| Formula | System | Theory | Remark | Result |
|---|---|---|---|---|
| adsorbed CH3CHI on Cu(111) | - | r2SCAN+rVV10//rev-vdW-DF2 | the same calculation in rev-vdW-DF2 missed its lab check | reaction energy to form it from the gases CH4, HI and H2 1.35 eV |
| Mo(CH3C(CH2)(CH3)N)((CH3)3CN)(N(CH3)2)2 adsorbed on Mo/N-terminated β-Mo2N(001) | - | RPBE//rev-vdW-DF2 | the same calculation in rev-vdW-DF2 missed its lab check | ΔE_form (ref. Mo(s), CH4(g), NH3(g), H2(g)) 12.43 eV |
| CH3CC on the Si-terminated C49-TiSi2(021) surface (a < c < b) | - | optB88-vdW//rev-vdW-DF2 | the same calculation in rev-vdW-DF2 missed its lab check | formation energy referenced to gas-phase CH4 and H2 3.02 eV |
| Al(CH3CH(CH2)CH3)Cp adsorbed on Al/Co-terminated CoAl(110) | - | rev-vdW-DF2 | this method missed its lab check; the program warned about an electronic state | energy of formation from Al(s), CH4(g) and H2(g) 5.36 eV |
| a-In-Ga-Zn-O (In:Ga:Zn = 1:3:2) containing an F_i defect | site of a twofold-coordinated fluoride anion at charge -1, F–Ga and F–Zn distances of 2.01 and 2.10 Å respectively, Fermi energy at the conduction band edge, with respect to ½F2 | DD-PBE0 | a learned potential made the glass; not checked against measurements; one site in one model | energy of formation for charge state -1 -3.63 eV |
| O adatom on Al-terminated Al3Ti(110) | - | rev-vdW-DF2 | this method missed its lab check | formation energy referenced to gas-phase H2O and H2 -1.85 eV |
| Ru(cyclo[CH2CHCHCHCHCH])(CO)3 adsorbed on Al-terminated RuAl(100) | - | rev-vdW-DF2 | this method missed its lab check; some starts fell apart, so it may be short-lived | ΔE_form (ref. Ru(s), CH4(g), H2O(g), H2(g)) 10.49 eV |
| SiHF2 adsorbate on CoSi2(111), Si-terminated | - | RPBE//rev-vdW-DF2 | the same calculation in rev-vdW-DF2 missed its lab check | reaction energy to form it from the gases HF, SiH4 and H2 -2.60 eV |
| an O vacancy near the interface of amorphous HfO2 on amorphous In3GaZn2O8 | 2.5 Å into the amorphous In3GaZn2O8 from interface 1, at a site bonded to 3 In + 1 Zn, Fermi level at the VBM of amorphous In3GaZn2O8, against O2 molecules | HISS | one site in one model; not checked against measurements | formation energy for a defect charge of +1 1.04 eV; formation energy for a defect charge of 0 3.72 eV |
| Mo(N(CH3)2) adsorbed on Si-terminated hexagonal MoSi2(10-11) | - | RPBE//rev-vdW-DF2 | the same calculation in rev-vdW-DF2 missed its lab check | ΔE_form (ref. Mo(s), CH4(g), NH3(g), H2(g)) 2.12 eV |
| H_i in a-In2O3 | site average, EF at the conduction-band edge, referenced to ½H2 | HSE06 | a learned potential made the glass; not checked against measurements; some of its traps are shallow in r2SCAN, and may ionise in a larger cell | energy of formation for charge state -1 0.84 eV |
| a-InGaZnO (In:Ga:Zn = 3:2:1) with one O atom replaced by N | in place of an O atom that was bonded to Ga at 1.85 and 1.97 Å and In at 2.25 and 2.63 Å, Fermi level at the bottom of the conduction band, with 1/2 N2 and 1/2 O2 as references | HSE06 | a learned potential made the glass; not checked against measurements, and a related check on crystals missed; one site in one model | energy of formation for charge state +1 5.85 eV |
| Al(CH3)F adsorbed on Ru(0001) | - | RPBE//rev-vdW-DF2 | the same calculation in rev-vdW-DF2 missed its lab check; some starts fell apart, so it may be short-lived | ΔE_form (ref. Al(s), CH4(g), HF(g), H2(g)) -1.50 eV |
| a-InGaZnO (In:Ga:Zn = 5:1:6) with one O atom replaced by N | site: O, original coordination: 2 Zn (1.90, 1.93 Å) + 1 In (2.09 Å), Fermi level: CBM, reference states: ½N2 and ½O2 | HISS | a learned potential made the glass; not checked against measurements, and a related check on crystals missed; a single hole may be bound too weakly; one site in one model | energy of formation for charge state 0 4.62 eV |
| Ti(N(CH3)2)2 adsorbed on Si-terminated TiSi(210) (axes b < c < a) | - | RPBE//rev-vdW-DF2 | the same calculation in rev-vdW-DF2 missed its lab check | ΔE_form (ref. Ti(s), CH4(g), NH3(g), H2(g)) 3.61 eV |
| N(CH3)2 adsorbed on the Al/Sc-terminated Al3Sc(111) surface | - | RPBE//rev-vdW-DF2 | the same calculation in rev-vdW-DF2 missed its lab check | reaction energy to form it from the gases CH4, NH3 and H2 2.19 eV |
| adsorbed OSiO on Rh(111) | - | r2SCAN+rVV10//rev-vdW-DF2 | the same calculation in rev-vdW-DF2 missed its lab check; the slab's lower magnetic state isn't used | reaction energy to form it from the gases H2O, SiH4 and H2 -1.49 eV |
| interstitial hydrogen in low-density amorphous InGaZnO4 (5.24 g/cm³) | mean over 7 sites with 2 Zn around the site, Fermi level at the conduction band minimum, against ½H2 | HSE06 | a learned potential made the glass; not checked against measurements | formation energy of the defect with charge -1 (non-hydride configurations excluded at charge -1) 0.68 eV |
| a-InGaZnO (In:Ga:Zn = 2:1:2) with one O atom replaced by N | O site originally coordinated by Zn (2.01 Å) and three In (2.08, 2.19, 2.24 Å), EF at the CBM, referenced to ½N2 and ½O2 | DD-PBE0 | a learned potential made the glass; not checked against measurements, and a related check on crystals missed; a single hole may be bound too weakly; one site in one model | energy of formation for charge state 0 4.83 eV |
| CH3N adsorbed on the Si/Ti-terminated Ti5Si3(0001) surface | - | r2SCAN+rVV10//rev-vdW-DF2 | the same calculation in rev-vdW-DF2 missed its lab check; run without spin, with rev-vdW-DF2's change with spin added; the program warned about an electronic state | reaction energy to form it from the gases CH4, NH3 and H2 -1.30 eV |
| SiBr bound to the Si-terminated (210) face of HfSi (unit cell with b < c < a) | - | optB88-vdW//rev-vdW-DF2 | the same calculation in rev-vdW-DF2 missed its lab check; some starts fell apart, so it may be short-lived | reaction energy to form it from the gases SiH4, HBr and H2 -1.47 eV |
| F on O's site in amorphous In-Ga-Zn oxide (In:Ga:Zn = 2:3:1) | at an O site originally bonded to Ga at 1.84 Å, Ga at 1.85 Å, In at 2.16 Å, Fermi level at the conduction band minimum, against ½F2 and ½O2 | HISS | a learned potential made the glass; not checked against measurements; one site in one model | energy of formation for charge state +1 0.28 eV |
| substitutional F on the O site in amorphous In-Zn-O (In:Zn = 1:1) | site: O, original coordination: 2 Zn (1.87, 1.95 Å) + 1 In (2.03 Å), Fermi level: CBM, reference states: ½F2 and ½O2 | r2SCAN | a learned potential made the glass; not checked against measurements; one site in one model; in a larger cell the conduction band may take its electrons | energy of formation for charge state -1 -0.24 eV |
| holes self-trapped as a peroxide in the +2 charge state in amorphous gallium zinc oxide (Ga:Zn atomic ratio 1:2) | located within a few Å of an O atom contributing to the VBM, whose bonds were originally 1.82 Å to Ga and 1.90 and 1.92 Å to Zn, εF at the CBM, relative to the defect-free host | HSE06 (relaxed in HSE06) | a learned potential made the glass; not checked against measurements, and a related check on crystals missed; one site in one model | energy of formation for charge state +2 3.83 eV |